DFT results

* tetragonal P4mm PbZr₀.₅Ti₀.₅O₃(001) ferroelectric capacitor with Ir(001) electrodes under short-circuit boundary conditions, 16 cation planes thick, ending in (Zr,Ti)O2 below and PbO above, ordered alloy, fcc Ir strained to fit the film, abrupt single-domain model, polarized away from the top interface, planes counted from the interface that the polarization points away from: r2SCAN+rVV10 (remark: not checked against measurements) density of states at the Fermi level in cation plane 7 4.3e-05 per eV per cation, density of states at the Fermi level in cation plane 8 2.5e-06 per eV per cation, density of states at the Fermi level in cation plane 9 5.7e-06 per eV per cation, density of states at the Fermi level in cation plane 10 1.1e-05 per eV per cation, density of states at the Fermi level in cation plane 11 3e-05 per eV per cation, density of states at the Fermi level in cation plane 12 0.00021 per eV per cation
* Pt(111) (clean surface), surface Pt atom (bonded to 2 H and 9 Pt; 0.1 Å above the adsorbate-free surface's top heavy atom; one of 3 alike) beside reacted trisilylamine (split into H3NSi3 (on Pt) and 6 × H (on Pt)), surface concentration Γ = 0.94 nm⁻²: PBEsol ΔSCF on r2SCAN+rVV10 geometries (remark: its lab check passed, but had no case like this; other products may be lower) core-level Pt 4f7/2 binding energy (from the Fermi level, calibrated to one measured line) 71.27 eV, core-level Pt 4f7/2 binding-energy shift (relative to the substrate's own line) 0.21 eV
* bare monoclinic ZrO2(-111), surface Zr atom (bonded to 5 O, and to Cl of the adsorbate; 1.0 Å below the adsorbate-free surface's top heavy atom; one of 2 alike) beside the adsorbed product of the step SiCl3* → SiCl2* + Cl* (earlier: Si2Cl6 dissociates at its bond to SiCl3; SiCl3 = trichlorosilyl), coverage 0.75 per nm²: r2SCAN on r2SCAN+rVV10 geometries (remark: the product may have lower forms) Bader charge of Zr (ground state) 2.63 e, Bader charge of Zr (with the core hole, counting its charge) 2.67 e, range of the initial-state Zr 3d5/2 shifts over the like atoms (highest less lowest) 0.06 eV
* HfF₄(100) surface, reaction Hf(dmae)2* + F* + Hdmae(g) → Hf(dmae)3* + HF(g) (dmae = 2-dimethylaminoethoxide) at a top Hf atom (originally bonded to 6 F), 1.52 nm^2 surface supercell: HSE06-D3(BJ)//r2SCAN+rVV10 (remark: not checked against measurements; a state may be metastable) reaction energy of the ligand's uptake 0.17 eV
* CoSi (P2₁3, no. 198), unsupported 1.86-nm-thick nanosheet with (110) faces, made, 36 atomic layers thick, Si termination on both surfaces, each cut 0.58 Å above the underlying Co/Si plane: PBEsol on rescaled r2SCAN geometries (remark: functionals differ widely on its moments) density of states at the Fermi level 0.458 states/(eV atom)
* Ca-substituted GaSb (F-43m, 3.12% Ca occupancy on the Ga site, 5.5×10²⁰ cm⁻³), dopants neutral and periodically arranged, cell fixed at undoped r2SCAN+rVV10, Wyckoff site symmetry 3m, no SOC: LAK on r2SCAN geometries (remark: the same calculation in HSE06 missed its lab check; another form is close in energy, and other methods may prefer it) rise of the absorption edge 0.378 eV, optical effective mass of the holes 0.361 m_e, unscreened plasma energy 1.45 eV
* NbN (Fm3̄m, no. 225), under uniaxial tension along [211], all other stress components relaxed: GGA-PBEsol (remark: the same calculation in r2SCAN missed its lab check; in r2SCAN the structure is unstable, or nearly so, even before it's strained; earlier instabilities weren't tested) ideal tensile strength (first peak of the true stress) 41.2 GPa
* Cu substituting for Sc at the coincidence interface of Al₃Sc(111) with N-terminated wurtzite AlN(0001̄), one solute atom per 1.16 nm², with AlN strained 3.2% and 3.2% to fit a 4:13 surface-cell match at 13.9° rotation: GGA-PBEsol (remark: the same calculation in r2SCAN missed its lab check; an idealized interface, with no sites tried inside the AlN; the conductor would break within itself first; the fracture surfaces are metastable; includes a transfer of charge that parted faces wouldn't have) Rice-Wang change in the work of separation per solute atom (negative if embrittling) (solute on the AlN fracture surface) 0.09 eV
* HfZrO4 (Pc), Ga on Hf's site next to La on Hf's site, polar orthorhombic phase, Hf and Zr in alternate (001) planes, charge -2, atom: O with 2 Zr at 2.02 to 2.21 Å and 1 Hf at 2.06 Å, 2.9 Å from the defect: r²SCAN Bader charge of O (ground state) -1.30 e, change in the Bader charge of O (from the perfect crystal) 0.05 e
* reaction of Sn(CH₃)₄ with N₂H₄ to form Sn(NH₂NH)(CH₃)₃ and CH₄ in the gas phase: transition-state theory with Eckart tunneling on PW6B95-D3(BJ)//ωB97X-D3(BJ) (remark: the same calculation in ωB97M-V missed its lab check on rates) log10 of the rate constant in cm³ molecule⁻¹ s⁻¹ (100 °C, high-pressure limit) -36.9, log10 of the rate constant in cm³ molecule⁻¹ s⁻¹ (200 °C, high-pressure limit) -31.9, log10 of the rate constant in cm³ molecule⁻¹ s⁻¹ (300 °C, high-pressure limit) -28.6, log10 of the rate constant in cm³ molecule⁻¹ s⁻¹ (400 °C, high-pressure limit) -26.3
* Pd₂Si (P6̄2m, no. 189), free-standing wire, 0.96 nm across and running along [21̄1̄0],, wire stoichiometry Pd₂₂Si₁₁, 33 atoms in the 1D unit cell: PBEsol on rescaled r2SCAN geometries (remark: partly reconstructed from the ideal cut) density of states at the Fermi level 0.832 states/(eV atom)
* a single Mn adatom on Cu(111) under 3% of biaxial tension: transition-state theory on RPBE with r2SCAN+rVV10's prefactor (remark: not checked against measurements; only a scale, as the barrier is under 3 kT) rate per path of hopping in the easiest direction (25 °C) 5.4e+11 s⁻¹, rate per path of hopping in the easiest direction (100 °C) 6.7e+11 s⁻¹, rate per path of hopping in the easiest direction (250 °C) 8.6e+11 s⁻¹, rate per path of hopping in the easiest direction (400 °C) 9.9e+11 s⁻¹
* bixbyite Y₂O₃ exposing an adsorbate-free (111) plane, surface Y atom (bonded to 5 O, and to S of the adsorbate; 0.9 Å below the adsorbate-free surface's top heavy atom; one of 3 alike) beside reacted EtSH (split into C2H5S (on Y) and H (on O)), surface concentration Γ = 0.52 nm⁻²: r2SCAN ΔSCF on r2SCAN+rVV10 geometries (remark: its lab check passed, but had no case like this; other products may be lower; less sure for a transition metal in a compound) core-level Y 3d5/2 binding-energy shift (relative to the substrate's own line) 0.15 eV, initial-state part of the Y 3d5/2 shift (relative to the substrate's own line) 0.13 eV, final-state (screening) part of the Y 3d5/2 shift (relative to the substrate's own line) 0.02 eV
* interstitial O near the interface of amorphous ZrO2 on amorphous Al2O3, 3.2 Å into the amorphous ZrO2 from interface 2, bonded to 2 O at charge +2, bonded to 3 Zr at charge -2: r²SCAN (remark: one site in one model; its depth differs with its charge; the same calculation in HSE06 missed its lab check) effective correlation energy U (charge +1) 0.20 eV
* ionization of [Sc(C₂HO₄)(H₂O)₅]²⁺ in water to H⁺ and the conjugate base [Sc(C₂O₄)(H₂O)₅]⁺, ligand, in any protonation state: oxalate: LC-ωPBE-D3(BJ)/SMD//B3LYP-D4 with no outer waters and a literature proton hydration energy (remark: the same calculation in ωB97M-V/SMD missed its lab check; the method's mean absolute error on like measurements is 4.1 log units) pKa at 25 °C -3.6
* an intermediate of the gas-phase ligand exchange HfI4 + BCl3 → HfClI3 + BCl2I, singlet, with both the old and the new bonds: r2SCAN-D4//ωB97X-D3(BJ) (remark: not checked against measurements) enthalpy at 298 K relative to the separated reactants 14.3 kJ/mol
* an extra Co atom in amorphous SiOₓ with x = 1.75, charge +3, mean over cells' lowest sites: r²SCAN (remark: this method missed its lab check; the glass is a bond-switching model; charge or spin leaves the guest in some cells) distance from Co to its nearest atom 1.99 Å
* the gas-phase protolysis SiH3N(CH3)2 + CH3CH(CH3)OH → SiH3OCH(CH3)2 + HN(CH3)2: PBE0-D3(BJ)//ωB97X-D3(BJ) (remark: the same calculation in ωB97M-V missed its lab check on activation energies) activation enthalpy at 298 K (from separated reactants, singlet path) 43.6 kJ/mol
* 3C-SiC (F-43m), Cu on Si's site, 3C polytype, charge -1, spin 1, about C3v symmetry, nucleus: Si with 4 C at 1.82 to 1.90 Å, 3.03 Å from the atom with the most spin, mean of 3 alike: HSE (remark: the isotropic part lacks core polarization) principal ²⁹Si hyperfine value (smallest in size) -4.43 MHz, principal ²⁹Si hyperfine value (middle in size) -4.54 MHz, principal ²⁹Si hyperfine value (largest in size) -6.63 MHz
* baddeleyite-type HfO₂, Ir interstitial, charge +2, spin 1/2, about Ci symmetry, nucleus: O with 4 Hf at 2.19 to 2.28 Å, 2.64 Å from the atom with the most spin, mean of 2 alike: HSE isotropic ¹⁷O hyperfine coupling a -50.5 MHz, axial ¹⁷O hyperfine coupling b (A∥ = a + 2b) -13.3 MHz, net spin on the atom (in its Voronoi cell) 0.088 electrons, net s spin on the atom (in its PAW sphere) 0.006 electrons, net p spin on the atom (in its PAW sphere) 0.067 electrons
* the gas-phase dissociative electron attachment e⁻ + WCl5(OSiMe3) → WCl5 + OSiMe3⁻: PBE0-D3(BJ)//ωB97X-D3(BJ) (remark: not checked against measurements) thermochemical threshold energy at 0 K 0.77 eV
* a-In–Ga–Zn–O with cation ratio In:Ga:Zn = 2:3:1, Ga atom (bonded to 5 O; 2.40 Å from the defect) at interstitial H (charge -1; as a hydroxyl; nearest metals Ga at 2.4 Å, Ga at 2.5 Å, In at 2.6 Å, Ga at 2.7 Å and In at 2.9 Å): r²SCAN (remark: not checked against measurements; a learned potential made the glass; it may ionize in a larger cell; metals trap two of the electrons, and in HSE06 such forms are almost never as stable as charge +1; without the cell's charged background, about 0.2 eV higher per unit of positive charge; with the core hole its sign may differ) initial-state Ga 1s binding-energy shift (relative to its element's mean in the defect-free film) 0.19 eV, initial-state Ga 1s binding-energy shift (relative to the same atom without the defect) 0.39 eV
* bimolecular surface reaction of Al(CH₃)₃Cl and WO₂Cl adsorbates to Al(CH₃)₂Cl and WO₂(CH₃)Cl adsorbates on the (110) face of tungsten: harmonic transition-state theory on RPBE//rev-vdW-DF2 (remark: only an estimate, as no saddle converged) log10 of the backward rate constant in s⁻¹ (300 °C, per site at unit coverages) -0.8
* clean GaN(101̄0), ordered monolayer of the alcohol C10H5F17O (R-OH → RO* + H*, R = 1H,1H,2H,2H-perfluorodecyl, H* on a surface anion): optB88-vdW on rev-vdW-DF2 geometries (remark: not checked against measurements; a small difference, which magnifies errors) reaction energy per added molecule (on going from 2.03 to 2.43 per nm², negative if favourable) -3.1 eV, reaction energy per added molecule (on going from 2.43 to 3.04 per nm², negative if favourable) -3.9 eV